Calculated properties

We ran r²SCAN on La3Si4Sn2 [C2/m] (constrained to the La3Ga4Sn2 lattice) and found that its mean nearest-neighbour distance is 2.721 Å and its average distance from the Si site to its 3 nearest neighbors is 2.544 Å.

When Y3Co7Ni2 [R-3m] is calculated with LDA (remark: doubtful: it includes the strain energy of another functional's geometry), the formation enthalpy is -0.24 eV per atom.

When Ba2Zr2N5 [P4/mmm] is calculated with SCAN, the mean atomic volume is 17.6 Å³/atom.

We ran GGA-PBEsol on MoPt2Al4 [R-3m] and found that its mean atomic volume is 15.5 Å³/atom.

When V4C2SnPb [P-6m2] is calculated with SCAN (remark: doubtful: the average over energy may be far from the value at the Fermi level itself, and can even change the other way), the mean density of states in a window of roughly ±0.2 eV centred on E_F is 0.574 states/eV per atom.

When WSTe [Cm] is calculated with HSE (remark: doubtful: it includes the strain energy of another functional's geometry), the formation enthalpy is -0.45 eV per atom.

When Mg2BeCd3Se6 [P3m1] is calculated with r²SCAN, the formation enthalpy is -0.96 eV per atom.

When luzonite (Cu3AsS4) is calculated with PET-OMAD-S (machine-learned potential), the bulk modulus B_0 is 82 GPa.

When Mn5Fe2Co3 [P4/mmm] ((100) biaxial strain, ε = -2%) is calculated with PBEsol+DMFT, the largest long-lived d-shell local moment in the paramagnetic state is 2.983 μ_B and the highest instantaneous on-site magnetic moment of the d electrons is 3.282 μ_B.

When Pt4Ag2InGa [P4/mmm] is calculated with BEEF-vdW, the mean atomic volume is 16.9 Å³/atom.

We ran EAM (force field) on PdNiAu6 [I4/mmm] and found that its frequency of the lowest Γ-point optical mode (negative values denote imaginary frequencies) is 60.89 1/cm.

When CdIn2SnAs3P [P1] is calculated with PET-OMAD-S (machine-learned potential), the mean atomic volume is 27.4 Å³/atom.

When AgPtAu6 [I4/mmm] (constrained to the MgPtAu6 lattice) is calculated with r²SCAN, the stiffness matrix element C33 is 180.9 GPa, the stiffness matrix element C44 is 29.43 GPa, the VRH Poisson's ratio is 0.433, the longitudinal sound speed in the polycrystalline material is 3.303 km/s, the transverse wave speed c_T in a polycrystalline solid is 1.134 km/s and the Debye temperature from elastic constants is 149.0 K.

We ran r²SCAN+SOC on Y3Ag4Al2 [C2/m] and found that its mean density of states in a window of roughly ±0.2 eV centred on E_F is 0.600 states/eV per atom.

We ran LDA on Hf6Co4Si3Ge3 [Amm2] and found that its mean density of states in a window of roughly ±0.4 eV centred on E_F is 0.737 states/eV per atom.

When Pb4MgS3Se2 [I4mm] is calculated with AM05, the hole eff. mass (directional harmonic avg.) is 0.264 mₑ.

We ran r²SCAN on a two-dimensional (2D) nanosheet of BiOBr (bismuth oxybromide) (constrained to the BiOCl lattice) and found that its ionization potential (IP) is 7.52 eV.

When Cr2HfTaC2N2 [C2/m] is calculated with r²SCAN, the mean atomic volume is 10.3 Å³/atom.

When CaInSn [P63/mmc] (at a pressure of 2 GPa) is calculated with r²SCAN-L, the mean density of states in a window of roughly ±0.2 eV centred on E_F is 0.328 states/eV per atom.

When Ni2CoAl4 [P4/mmm] is calculated with WC, the net magnetic moment μ is 0.09 Bohr magnetons per atom.

We ran r²SCAN on Ba2CeSnO6 [Fm-3m] (remark: doubtful) and found that its hole eff. mass (directional harmonic avg.) is 1.596 mₑ.

We ran PET-OMAD-S (machine-learned potential) on Ba3LaAg4 [R-3m] and found that its stiffness matrix element C44 is 10.03 GPa, its VRH Poisson's ratio is 0.336, its longitudinal sound speed in the polycrystalline material is 2.623 km/s, its transverse wave speed c_T in a polycrystalline solid is 1.305 km/s and its Debye temperature from elastic constants is 139.4 K.

We ran vdW-DF3-opt1 on Ir3Si2 [P-3m1] ((0001) biaxial strain, ε = -2%) and found that its calculated band-gap energy is 0.00 eV.

We ran HSE on Ba2Cu3Se2Te2 [I4/mmm] and found that its calculated band-gap energy is 0.00 eV.